Computed values

When monoclinic BiBa2SbO6 is calculated with rSCAN (remark: doubtful: it includes the strain energy of another functional's geometry), the mixing enthalpy with respect to C2/m BaBiO3 and C2/m BaSbO3 is -141.6 meV atom⁻¹.